DFT results

titanite-type CaAlSiO₄F; diffusion Monte Carlo on cohesion (with LDA's fixed nodes); E_coh (DMC): 6.24 eV atom⁻¹